TiMoCN [P3m1, #156], -1.2% equibiaxial strain in (10-10) / PET-OMAD-S (machine-learned potential) / strain energy per atom 5.745 meV atom⁻¹ / half-trace of the in-plane stress tensor (compression negative) -7.819 GPa
NbMoRuCo [Pmmm, #47], ε_biax = +1% in the (100) plane, all other strains zero / PBEsol / electronic DOS in a window of about ±0.2 eV centered on the Fermi energy 1.097 states/eV per atom / mean carrier speed at the Fermi energy 4.357 10⁵ m/s / strain energy per atom 4.410 meV atom⁻¹ / half-trace of the in-plane stress tensor (compression negative) 5.203 GPa
CdHgSe2 [P-4m2, #115] / PBE (remark: doubtful) / VRH shear modulus G 13.10 GPa / Young's modulus (Voigt–Reuss–Hill average) 35.65 GPa / elastic stiffness constant C11 64.63 GPa / elastic stiffness constant C12 26.27 GPa / elastic stiffness constant C13 37.79 GPa / elastic stiffness constant C33 52.29 GPa
TaMo [Cmmm, #65], +0.8% equibiaxial strain in (001) / MACE-MPA-0 (machine-learned potential) / cell volume per atom 17 Å3/atom
TiCrSe2 [P-3m1, #164] / PET-OMat-S (machine-learned potential) / cell volume per atom 18 Å3/atom
Ga3AlN3P [P3m1, #156] / PBE+D3(BJ) / electronic DOS in a window of about ±0.2 eV centered on the Fermi energy 0.059 states/eV per atom
Li2MnAlF7 [Imma] / PBE+U / cell volume per atom 12 Å3/atom
Ta3WS8 [Imm2, #44], -2.4% equibiaxial strain in (010) / LDA / electronic DOS in a window of about ±0.4 eV centered on the Fermi energy 0.496 states/eV per atom / strain energy per atom 18.68 meV atom⁻¹ / half-trace of the in-plane stress tensor (compression negative) -7.583 GPa
AuAg3Sn4 [C2/m, #12] / MACE-MPA-0 (machine-learned potential) / lowest zone-center optical phonon frequency (negative if imaginary) 37.68 cm-1
AlB5Sb6 [Pm, #6] / PET-OMAD-S (machine-learned potential) (remark: doubtful: it includes the strain energy of another functional's geometry) / enthalpy of formation 0.4 eV/atom
In3AsSb2 [I-4m2, #119], +1.5% equibiaxial strain in (001) / PET-MAD-S 1.6 (machine-learned potential) / cell volume per atom 33 Å3/atom
KMnS2 [C2/c, #15] / PBEsol / largest atomic spin magnetic moment 1.682 μB